| Compound | Symmetry | System | Functional | Density of states N(E) averaged over approximately EF ± 0.4 eV [states/eV per atom] |
|---|---|---|---|---|
| MgLa2Zn3Al4 | P-4m2 | neutral Zn vacancy (4-fold site), 30-atom cell | r²SCAN+D3(BJ) | 0.394 |